Calculated properties

| Crystal | Space group | System | Functional | Remark | Result |
|---|---|---|---|---|---|
| gallium arsenide | - | (Be$_{\mathrm{Ga}}$ + V$_{\mathrm{As}}$) complex, μ$_{tot}$(q = -1) = 1 μB, μ$_{tot}$(q = -2) = 0 μB | HISS | one charge is never the lowest (negative U); the pair isn't bound at some charges | ΔQ (-1/-2) 9.47 amu^½ Å; maximum displacement of any atom between the q = -1 and q = -2 geometries 0.89 Å |
| vacancy on the C site near the Al$_2$O$_3$-on-4H-SiC(0001) interface | - | SiC side of interface 1 between Si-face 4H-SiC(0001) and Al$_2$O$_3$, depth 1.4 Å, site with bonds to 4 Si | HSE06 | one site in one model; the defect moves or rebonds away from this site; this method missed its lab check; includes rebonding | ΔQ (+2/0) 12.3 amu^½ Å |
| zinc-blende SiGe | F-43m | vacancy of Si next to interstitial H, an ordered alloy, net spin 2 μB at charge -1 and 1 μB at charge -2 | DD-r²SCAN | the spin is unsure | ΔQ (-1/-2) 2.52 amu^½ Å; maximum displacement of any atom between the q = -1 and q = -2 geometries 0.13 Å |
| monoclinic zirconia | - | point defect Ti$_{\mathrm{Zr}}$, μ$_{tot}$(q = -1) = 1 μB, μ$_{tot}$(q = -2) = 2 μB | r²SCAN | one charge would lose its carrier to a band | ΔQ (-1/-2) 0.99 amu^½ Å; maximum displacement of any atom between the q = -1 and q = -2 geometries 0.08 Å |
| rutile TiO2 | P42/mnm | F on O's site, net spin 0 μB at charge +1 and 1 μB at charge 0 | HSE06 | depends on the cell's size | ΔQ (+1/0) 2.88 amu^½ Å; maximum displacement of any atom between the q = +1 and q = 0 geometries 0.14 Å |
| low quartz (silica) | - | (P$_{\mathrm{Si}}$ + Sn$_{\mathrm{Si}}$) complex, spin-polarized, total moment 1 μB at charge state 0 and 0 μB at charge state -1, not the lowest-energy structure but a metastable one at charge state 0 | DD-r²SCAN | - | ΔQ (0/-1) 7.65 amu^½ Å; maximum displacement of any atom between the q = 0 and q = -1 geometries 0.98 Å |
| beta-gallium oxide | C2/m | (Hf$_{\mathrm{Ga}}$ + V$_{\mathrm{Ga}}$) complex, first Ga site 4-coordinate by O, mean 1.84 Å, second Ga site 4-coordinate by O, mean 1.84 Å, spin-only moments 2 μB (charge 0) and 1 μB (charge -1) | DD-r²SCAN | it has rearranged away from the named sites; one charge is never the lowest (negative U) | ΔQ (0/-1) 2.74 amu^½ Å; maximum displacement of any atom between the q = 0 and q = -1 geometries 0.21 Å |
| 4H-SiC | P63mc | S on C's site next to a vacancy of C, on the hexagonal site of C and the hexagonal site of C, net spin 1 μB at charge +1 and 0 μB at charge 0 | r²SCAN | - | ΔQ (+1/0) 1.60 amu^½ Å; maximum displacement of any atom between the q = +1 and q = 0 geometries 0.26 Å |
| zinc-blende ZnS | - | vanadium atom occupying a zinc lattice site, μ$_{tot}$(q = +1) = 2 μB, μ$_{tot}$(q = 0) = 3 μB | HISS | - | ΔQ (+1/0) 2.34 amu^½ Å; maximum displacement of any atom between the q = +1 and q = 0 geometries 0.23 Å |
| α-alumina | - | point defect As$_{\mathrm{O}}$, μ$_{tot}$(q = +2) = 1 μB, μ$_{tot}$(q = +1) = 0 μB | HISS | one charge is never the lowest (negative U) | ΔQ (+2/+1) 2.35 amu^½ Å; maximum displacement of any atom between the q = +2 and q = +1 geometries 0.19 Å |
| InGaZnO4 | P2/m | Li on Zn's site next to Sn on In's site, with its cations ordered, on the In site with 6 O neighbours at a mean 2.19 Å, net spin 2 μB at charge +2 and 1 μB at charge +1 | DD-r²SCAN | the pair isn't bound at some charges | ΔQ (+2/+1) 2.95 amu^½ Å; maximum displacement of any atom between the q = +2 and q = +1 geometries 0.17 Å |
| tetragonal strontium titanate | - | point defect Tc$_{\mathrm{Ti}}$, μ$_{tot}$(q = 0) = 3 μB, μ$_{tot}$(q = -1) = 2 μB | HSE06 | depends on the cell's size; may include a distortion of the host itself | ΔQ (0/-1) 1.87 amu^½ Å; maximum displacement of any atom between the q = 0 and q = -1 geometries 0.09 Å |